DFT results

We ran r2SCAN+rVV10 on rev-vdW-DF2 geometries on an ordered monolayer of the alkyne C8H6 (Si-H* + R-C≡CH → Si-CH=CHR*, R = phenyl) on hydrogen-terminated silicon (110) surface with a single hydrogen atom on every outermost silicon atom (remark: this kind of calculation missed its lab check) and found that its packing density with the lowest energy per molecule (out of 3.19 and 4.79) is 4.79 molecules/nm².
When intact adsorbed SiMe2(NMe2)2 on hydroxylated α-Al2O3(0001) surface with 15.3 bridging OH groups per nm² (coverage 0.73 per nm²) is calculated with r2SCAN on r2SCAN+rVV10 geometries, the shift of the vacuum level by the adsorbate (relative to the adsorbate-free surface) is -0.21 eV.
When one H substituting for O in amorphous Al-Sn-Zn oxide (Al:Sn:Zn = 1:2:4) (mean over sites) is calculated with DD-PBE0 (remark: a learned potential made the glass; not checked against measurements), the reaction energy per H of filling the vacancy from H2 gas (negative if favourable) (charge 0 when empty and +1 when filled, Fermi level at the conduction band minimum) is 0.18 eV and the reaction energy per H of filling the vacancy from H2 gas (negative if favourable) (charge +2 when empty and +1 when filled, Fermi level at the conduction band minimum) is -1.09 eV.
We ran r2SCAN-D4/SMD//B3LYP-D4 on the aqueous cleavage of the Al-N bond of AlCl2(H2O)-NH2 (a cluster model of AlN) by OH⁻ (3 further explicit waters, etchant at 1 mol/L, hydrolysis) (remark: this method missed its lab check; includes the metal's uptake of water; the metal may hold too few waters) and found that its Gibbs energy of the reactant complex relative to the separated reactants (25 °C) is -54.1 kJ/mol, its Gibbs energy of the transition state relative to the separated reactants (Al-N breaks, 25 °C) is -23.5 kJ/mol and its Gibbs energy of the product complex relative to the separated reactants (25 °C) is -60.2 kJ/mol.
We ran PBE0-D3(BJ)/SMD//B3LYP-D4 on the aqueous cleavage of the Si-O bond of Si(OH)F2-OH by HF2⁻ with NH4⁺ (3 further explicit waters, etchant at 1 mol/L, its parts already together, associative path) (remark: this method missed its lab check; in ωB97M-V/SMD it lies below a neighboring minimum, so is no barrier from that side) and found that its Gibbs energy of the second transition state relative to the separated reactants (H transfer, 25 °C) is 3.3 kJ/mol.
When H diffusion along the bcc W Σ5[001](210) STGB is calculated with DFT (r2SCAN) (remark: this method missed its lab check), the migration barrier of the interstitial H (along [001]) is 0.21 eV and the migration barrier of the interstitial H (along [1-20]) is 0.78 eV.
We ran rev-vdW-DF2 on Al(N(CH3)2)(CH3) adsorbed on the Al-terminated (110) surface of D0₂₃ ZrAl3 and found that its net Bader charge on the adsorbate is -0.46 e, its work function change on adsorption (one adsorbate per 1.47 nm²) is -0.28 eV and its highest harmonic wavenumber of the adsorbate is 2996 cm-1.
When dissociation of adsorbed SiH2Cl2 into SiHCl2* and H* on Si-terminated WSi2(112) (tetragonal phase) bearing 9.6 CO per nm² (1.24 nm² cell) is calculated with r2SCAN+rVV10//rev-vdW-DF2 (remark: the same calculation in rev-vdW-DF2 missed its lab check on clean surfaces' barriers; the layer has a lower arrangement that the search missed; the surface itself rearranges; counts from the reactant's rearranged layer; the top may be too high, as its layer is in a higher form than the reactant's; the search may have missed a lower arrangement of the layer; may include a further rebuilding of the surface; the layer is metastable; only an estimate, as no saddle converged), the energy of the transition state relative to the gas-phase reactant is 1.38 eV.
We ran r2SCAN+rVV10 on the reaction Zr-O-H* + ZrCl4 → Zr-O-ZrCl3* + HCl (next cycle's ligand exchange; following O-H* + ZrCl4 → O-ZrCl3* + HCl and then O-ZrCl3* + H2O → O-ZrCl2(OH)* + HCl and then O-ZrCl2(OH)* + H2O → O-ZrCl(OH)2* + HCl and then O-ZrCl(OH)2* + H2O → O-Zr(OH)3* + HCl; the grafted Zr is bonded to one O and one OH of the surface) on α-cristobalite SiO2(101) surface with 4.9 single silanol groups/nm² (1.63 nm² cell) (remark: so low a frequency is only rough) and found that its lower bound on the transition state's imaginary frequency is 76 cm-1.
When the O atom (of those within 4 Å) whose 1s level changes most at an O vacancy holding one H (charge -1; with two electrons trapped on metals) in a-InGaZnO4 is calculated with LAK ΔSCF on r2SCAN geometries (remark: not checked against measurements; a learned potential made the glass; without the cell's charged background, about 0.2 eV higher per unit of positive charge; most sites may ionize in a larger cell; some sites aren't minima in HSE06; some sites include a lasting rearrangement of the glass; most sites are probably less stable than at charge +1), the core-level O 1s binding-energy shift (relative to its element's mean in the defect-free film, mean over the 7 sites where it's bonded to 2 In, 1 Ga and 1 Zn) is 0.15 eV, the core-level O 1s binding-energy shift (relative to its element's mean in the defect-free film, mean over the 4 sites where it's bonded to 2 In and 2 Zn) is -0.51 eV, the core-level O 1s binding-energy shift (relative to its element's mean in the defect-free film, mean over the 7 sites where it's bonded to 1 In, 1 Ga and 1 Zn) is -0.37 eV, the core-level O 1s binding-energy shift (relative to its element's mean in the defect-free film, mean over the 5 sites where it's bonded to 1 In, 1 Ga and 2 Zn) is 0.04 eV and the core-level O 1s binding-energy shift (relative to its element's mean in the defect-free film, mean over the 6 sites where it's bonded to 1 In and 3 Zn) is -0.87 eV.
When the reaction SiHCl3* → SiHCl2* + Cl* on Si-terminated Mo3Si(110) precovered with 3.7 N(CH3)2 per nm² (1.35 nm² cell) is calculated with rev-vdW-DF2 (remark: this method missed its lab check on clean surfaces' barriers; the barrier may be too high, as the path starts above the reactants' lowest state; the search may have missed a lower arrangement of the layer; a lower path may have been missed; DFT didn't follow the whole path), the activation barrier from the adsorbed reactant is 1.19 eV and the energy of the transition state relative to the gas-phase reactant is 0.85 eV.
We ran rev-vdW-DF2 on the Sb cluster of 4 atoms on β-Si3N4(10-10) carrying 4.5 NH2/nm² and 4.5 NH/nm² (unreacted with the surface) (remark: the same calculation in r2SCAN+rVV10 missed its lab check) and found that its energy of the heaped or upright form less the flat-lying form is -1.07 eV.
When a Sb substitutional on Cd in zinc-blende cadmium(II) telluride in #216 (charge +1, atom: Cd with 4 Te at 2.82 to 2.89 Å, 4.7 Å from the defect) is calculated with HSE06 ΔSCF on r2SCAN geometries (remark: such values missed their lab check, which had only other elements), the core-level Cd 3d binding-energy shift (relative to the perfect crystal) is 0.30 eV.
We ran HSE06 on r2SCAN geometries on a Ga atom (bonded to 4 O; 3.75 Å from the defect) at interstitial H (charge -1; as a hydroxyl; nearest metals Ga at 2.3 Å, Zn at 2.4 Å, Ga at 2.6 Å, Ga at 3.1 Å and Zn at 3.2 Å) in amorphous Ga-Zn-O with Ga:Zn = 5:1 (remark: such values missed their lab check; a learned potential made the glass; metals trap two of the electrons) and found that its quadrupole coupling C_Q of ⁷¹Ga is -18.1 MHz.
When c-[CCH(O)CHCHCH]* + O* → c-[C(O)CCHCHCH]* + OH* on Cu(111) is calculated with rev-vdW-DF2 (remark: this method missed its lab check), the activation barrier from the separately adsorbed reactants is 0.58 eV.
When Hf(OH)3–OHf(OH)3 + H2O (aqueous Hf–O cleavage, HfO2 cluster model) (4 further explicit waters, in pure water, hydrolysis) is calculated with r2SCAN-D4/SMD//B3LYP-D4 (remark: this method missed its lab check; includes the metal's uptake of water; the metal may hold too few waters; forms with a further bridge, which can be much lower, were left out), the Gibbs energy of the reactant complex relative to the separated reactants (25 °C) is -113.8 kJ/mol, the Gibbs energy of the transition state relative to the separated reactants (Hf-O breaks, 25 °C) is -59.7 kJ/mol and the Gibbs energy of the product complex relative to the separated reactants (25 °C) is -88.9 kJ/mol.
We ran r2SCAN-D4//ωB97X-D3(BJ) on the protonolysis reaction MoO(NH2)2Cl2(g) + NH3(g) → MoO(NH2)3Cl(g) + HCl(g) (remark: the same calculation in ωB97M-V missed its lab check on activation energies; a lower saddle may exist) and found that its transition-state enthalpy at 298 K (relative to the separated reactants, singlet path, step 1 of 2) is 36.5 kJ/mol.
We ran HSE06 on r2SCAN geometries on an O atom (bonded to 1 In, 1 Ga and 1 Zn at 1.84 to 2.11 Å) in a-In–Ga–Zn–O with cation ratio In:Ga:Zn = 1:1:4 (defect-free, quenched sample 6) (remark: such values missed their lab check; a learned potential made the glass) and found that its quadrupole coupling C_Q of ¹⁷O is 4.17 MHz.
We ran DFT (r2SCAN) on Cl on O's site next to Ta on Zr's site in monoclinic ZrO2 in P21/c (charge -2, on the O site with 3 Zr at 2.05 to 2.16 Å) and found that its Bader charge of Zr (one atom 4.1 Å from the defect's centre) is 2.48 e, its Bader charge of O (mean over 2 atoms 4.5 Å from the defect's centre) is -1.33 e and its Bader charge of O (one atom 4.7 Å from the defect's centre) is -1.37 e.
When an O atom (bonded to 4 In; 3.53 Å from the defect) at an O vacancy holding one H (charge +1; as H on metal; the missing O was bonded to 4 In; nearest metals In at 2.1 Å, In at 2.2 Å, In at 2.3 Å, In at 2.8 Å and In at 3.8 Å) in a-In–Ga–Zn–O with cation ratio In:Ga:Zn = 4:1:1 is calculated with DFT (r2SCAN) (remark: not checked against measurements; a learned potential made the glass; without the cell's charged background, about 0.2 eV higher per unit of positive charge; with the core hole its sign may differ), the initial-state O 1s binding-energy shift (relative to its element's mean in the defect-free film) is -0.11 eV and the initial-state O 1s binding-energy shift (relative to the same atom without the defect) is 0.02 eV.
When a Ga-on-Sb antisite defect in zinc-blende gallium(III) antimonide in #216 (in its lowest form at each charge) is calculated with DFT (r2SCAN) (remark: not checked against measurements), the relaxation volume (charge -1, Fermi level at the valence band top) is -10.1 Å³, the relaxation volume (charge -1, Fermi level at the conduction band bottom) is -32.7 Å³, the slope of the formation energy with tensile biaxial strain in the (001) plane (charge -1, Fermi level at the valence band top) is 39 meV/%, the slope of the formation energy with tensile strain under uniaxial stress along [110] (charge -1, Fermi level at the valence band top, minimum over orientations) is -2 meV/% and the slope of the formation energy with tensile strain under uniaxial stress along [110] (charge -1, Fermi level at the valence band top, maximum over orientations) is 40 meV/%.
We ran r2SCAN on r2SCAN+rVV10 geometries on the reaction Sn-O + NH3 → Sn-NH2 + H-O of one molecule with one Sn-O bond in amorphous ZnSnO3 (at one 2.03 Å bond picked as typical, with the attacked Sn bonded to 6 O, and the leaving O to 1 Zn and 2 Sn at angles of 106° and 128° to the bond) (remark: not checked against measurements; a learned potential made the glass; other bonds change too; the search is unsure in glasses with a metal; the energy may include a settling of the glass) and found that its energy of the molecule beside the bond before it reacts (relative to the free gas and the empty glass) is 1.63 eV.
When [Sc(HSO4)(H2O)6]2+ (solvent: water) (capped octahedral, singlet, ligand bound by 1 sulfuryl O, protonated at sulfuryl O; ligand, in any protonation state: sulfate) is calculated with B3LYP-D4/C-PCM with no outer waters, the bond length from Sc to the ligand's sulfuryl O is 2.099 Å, the shortest bond length from Sc to water is 2.167 Å and the longest bond length from Sc to water is 2.282 Å.
When an adlayer of atomic Cu on Al/Cu-terminated θ-CuAl2(101) (1.41 nm² cell) is calculated with rev-vdW-DF2 (remark: the surface itself rearranges; may be far too high, as forms that rebuild the surface were set aside), the work function (8.5 per nm²) is 4.50 eV and the mean Bader charge per adsorbate (8.5 per nm²) is -0.98 e.